First-principles data

| formula | symmetry | case | functional | remark | result | observed |
|---|---|---|---|---|---|---|
| rhombohedral MgHfO$_3$ (magnesium hafnate) | R$\bar{3}$ | - | MACE-MPA-0 (machine-learned potential) | - | volume 11.8 Å³/atom | - |
| monoclinic AgSbTe | C2/m | - | PET-OMat-S (machine-learned potential) | without LO-TO splitting | highest zone-center phonon 161 cm-1 | - |
| monoclinic InAlAg$_2$MgSr | C2/m | - | PET-MAD-S 1.6 (machine-learned potential) | - | volume 23.5 Å³/atom | - |
| orthorhombic CoB (cobalt monoboride) | Cmcm | - | GGA-PBEsol | - | resistivity at 300 K 12.5 μΩ cm | CoB (Pnma): resistivity 76 μΩ cm (298 K) |
| tetragonal Ga$_4$PtRu$_2$ | I4/mmm | - | AM05 | - | volume 15.0 Å³/atom | - |
| rhombohedral IrBaCl$_6$ | R$\bar{3}$m | - | SCAN | - | calculated band gap 0.00 eV | - |
| Sr2CdO3 | Immm | - | GGA-PBEsol | - | formation energy -2.24 eV/atom | - |
| cubic InZnY$_2$ | Fm$\bar{3}$m | +1% isotropic strain within the (110) plane | CHGNet 0.3.0 (machine-learned potential) | - | energy relative to the unstrained cell 0.586 meV/atom; mean in-plane stress, positive in tension 0.355 GPa | - |
| MgAs2 | I4122 | +5.4% shear strain between [110] and [001] | GGA-PBEsol | - | lowest optical phonon at the zone centre (negative if imaginary) 73.06 cm⁻¹; mean lattice thermal conductivity at 300 K 3.834 W/(m K); lattice thermal conductivity across the c axis at 300 K 3.207 W/(m K); lattice thermal conductivity along the c axis at 300 K 5.088 W/(m K); mean lattice thermal conductivity at 300 K with a single isotope of each element 3.856 W/(m K) | - |
| rhombohedral Rh$_3$La$_2$Ge | R$\bar{3}$m | -1.5% isotropic strain within the (0001) plane | vdW-DF3-opt2 | - | density of states within about 0.2 eV of the Fermi level 0.549 states/eV per atom; energy relative to the unstrained cell 5.779 meV/atom; mean in-plane stress, positive in tension -3.211 GPa | - |
| tetragonal CdLi$_2$I$_4$ | P$\bar{4}$2m | - | GGA-PBEsol | - | formation energy -1.11 eV/atom | - |
| InBPAs | Pmm2 | - | GGA-PBEsol | without LO-TO splitting | highest zone-center phonon 601 cm-1 | - |